Calculated properties

Task: estimate the HSE06 result for C on O's site in monoclinic HfO2 (P21/c) (on the O site with 3 Hf neighbours at a mean 2.08 Å, net spin 1 μB at charge +3 and 0 μB at charge +2) (remark: it has rearranged away from the named sites; one charge is never the lowest (negative U); the spin is unsure; the host also self-traps holes; such barriers missed their lab check, and real ones can be far lower).
Answer: classical hole-capture energy barrier from the crossing of the configuration-coordinate curves, initial charge +2 0.68 eV and Marcus barrier for valence-band hole capture by the +2 charge state 0.74 eV

Task: estimate the DD-r²SCAN result for a Rh interstitial in 4H-SiC (net magnetization 0 μB (q = +3), 1 μB (q = +2)) (remark: such barriers missed their lab check, and real ones can be far lower).
Answer: classical hole-capture energy barrier from the crossing of the configuration-coordinate curves, initial charge +2 0.04 eV and Marcus barrier for valence-band hole capture by the +2 charge state 0.05 eV

Task: estimate the DD-r²SCAN result for Re on a lattice site in diamond cubic Si (net magnetization 1 μB (q = 0), 0 μB (q = -1)) (remark: such barriers missed their lab check, and real ones can be far lower).
Answer: classical e⁻ capture barrier (CCD curve crossing, q$_{initial}$ = 0) 1.93 eV, ΔE$_{b}$ for e⁻ capture (Marcus), initial charge state 0 2.03 eV and Marcus barrier for valence-band hole capture by the -1 charge state 0.71 eV

Task: estimate the HISS result for O on the N site in beta-Si$_{3}$N$_{4}$ (N site surrounded by 3 Si atoms averaging 1.74 Å away, m$_{tot}$(q = -2) = 1 μB, m$_{tot}$(q = -3) = 0 μB, q = -3 not in its ground-state configuration) (remark: it has rearranged away from the named sites; one charge is never the lowest (negative U); such barriers missed their lab check, and real ones can be far lower).
Answer: classical e⁻ capture barrier (CCD curve crossing, q$_{initial}$ = -2) 0.02 eV and ΔE$_{b}$ for e⁻ capture (Marcus), initial charge state -2 0.01 eV